Calculated properties

LAK predicts that B5AlN4P2 [Cm] has a D(E) averaged from about 0.4 eV below to about 0.4 eV above E<sub>F</sub> of 0.105 states/eV per atom. optB88-vdW predicts that NbWMo<sub>2</sub>S<sub>8</sub> [P3m1, No. 156] (+2% equibiaxial strain in (0001), other strain components zero) (remark: doubtful) has a D(E) averaged from about 0.4 eV below to about 0.4 eV above E<sub>F</sub> of 0.194 states/eV per atom. DFT (LDA) gives Al2B4N3P3 [Cm] (-3% biaxial strain in the (001) plane) a D(E) averaged from about 0.4 eV below to about 0.4 eV above E<sub>F</sub> of 0.091 states/eV per atom. DFT (PBEsol) gives WSiC<sub>2</sub> [P3m1, No. 156] (-1% uniaxial deformation along [11-20]) a D(E) averaged from about 0.4 eV below to about 0.4 eV above E<sub>F</sub> of 0.332 states/eV per atom, an E(ε) − E(0) of 1.315 meV atom⁻¹ and a uniaxial stress (tension positive) of -3.674 GPa. DFT (PBEsol) predicts that Mo3NbS8 [P-6m2] has a D(E) averaged from about 0.4 eV below to about 0.4 eV above E<sub>F</sub> of 0.200 states/eV per atom. DFT (PBE) predicts that TaMo<sub>5</sub>N<sub>6</sub> [C2/m, No. 12] (+2.4% axial strain along [010] at fixed cross-section) has a D(E) averaged from about 0.4 eV below to about 0.4 eV above E<sub>F</sub> of 0.441 states/eV per atom. DFT (PBE) gives HfSiCSn [P3m1, No. 156] (in the GeSiCSn lattice) a D(E) averaged from about 0.4 eV below to about 0.4 eV above E<sub>F</sub> of 0.426 states/eV per atom. PBE+D3(BJ) gives Mo3 Re1 S5 Se3 [#6] ((001) in-plane biaxial strain of -1.5%) (remark: doubtful: the cell may not be fully relaxed) a D(E) averaged from about 0.4 eV below to about 0.4 eV above E<sub>F</sub> of 0.258 states/eV per atom, an E(ε) − E(0) of 7.110 meV atom⁻¹ and an average in-plane stress (σ<sub>xx</sub> + σ<sub>yy</sub>)/2 (tensile > 0) of -3.342 GPa. DFT (r2SCAN) gives InB5N5P [P3m1] a D(E) averaged from about 0.4 eV below to about 0.4 eV above E<sub>F</sub> of 0.265 states/eV per atom. DFT (r2SCAN) gives Nb5C6 [P63/mcm] a D(E) averaged from about 0.4 eV below to about 0.4 eV above E<sub>F</sub> of 0.300 states/eV per atom. DFT (r2SCAN) predicts that K<sub>3</sub>W<sub>4</sub>O<sub>12</sub> [Im-3m, No. 229] (+1% uniaxial deformation along [001]) has a D(E) averaged from about 0.4 eV below to about 0.4 eV above E<sub>F</sub> of 0.177 states/eV per atom. SCAN predicts that CrAl<sub>5</sub> [P6<sub>3</sub>22, No. 182] (+1.5% equibiaxial strain in (0001)) has a D(E) averaged from about 0.4 eV below to about 0.4 eV above E<sub>F</sub> of 0.314 states/eV per atom.